First-principles data

Crystal & Space group & Case & Theory & Remark & Result \\
\hline
Sr4SnSe5 & R-3m & - & DFT (PBEsol) & - & directionally averaged hole effective mass (harmonic mean) 2.296 m_e; VRH shear modulus G 28.46 GPa; polycrystalline Young's modulus (Hill) 71.06 GPa; stiffness matrix element C11 82.01 GPa; stiffness matrix element C12 23.89 GPa \\
MoWSSe₃ & Pmn2₁, orthorhombic & - & TASK & - & directionally averaged hole effective mass (harmonic mean) 0.843 m_e \\
BeCaSe₂ & I4̄2d, tetragonal & - & DFT-LDA & - & directionally averaged hole effective mass (harmonic mean) 0.384 m_e \\
HfSeH₂ & R3̄m, rhombohedral & - & rVV10 & - & directionally averaged hole effective mass (harmonic mean) 0.547 m_e; VRH shear modulus G 31.11 GPa; polycrystalline Young's modulus (Hill) 78.85 GPa; stiffness matrix element C11 181.1 GPa; stiffness matrix element C12 55.51 GPa \\
SnCeO₄ & P4/nmm, tetragonal & 2 + 2 superlattice & LAK & - & directionally averaged hole effective mass (harmonic mean) 1.427 m_e \\
TlYSTe & R3m, rhombohedral & - & WC & - & directionally averaged hole effective mass (harmonic mean) 0.323 m_e \\
Zn₂MgF₆ & P3̄1m, trigonal & - & DFT (PBEsol) & - & directionally averaged hole effective mass (harmonic mean) 2.175 m_e; VRH shear modulus G 41.23 GPa; polycrystalline Young's modulus (Hill) 108.6 GPa; stiffness matrix element C11 159.7 GPa; stiffness matrix element C12 82.10 GPa \\
Mg₃HgTe₃Se & Pm, monoclinic & - & DFT (PBEsol) & - & directionally averaged hole effective mass (harmonic mean) 0.240 m_e; VRH shear modulus G 12.68 GPa; polycrystalline Young's modulus (Hill) 34.32 GPa; highest zone-center phonon frequency of the computed cell 289.5 cm-1; formation energy referenced to the Amm2 phases of HgMg₃Te₄ and HgMg₃Se₄ 13.54 meV/atom; polycrystalline Poisson's ratio ν (Hill average) 0.353 \\
Rb2LiAlF6 & P-3m1 & - & DFT-LDA & doubtful & directionally averaged hole effective mass (harmonic mean) 7.114 m_e \\
PbAg₂Cl₄ & C2/m, monoclinic & - & MS0 & - & directionally averaged hole effective mass (harmonic mean) 1.639 m_e \\
AuSr₂O₂F & R3̄m, rhombohedral & - & WC & doubtful & directionally averaged hole effective mass (harmonic mean) 5.091 m_e \\
AlLuCdSe₃Te & P1, triclinic & - & optB86b-vdW & - & directionally averaged hole effective mass (harmonic mean) 1.314 m_e \\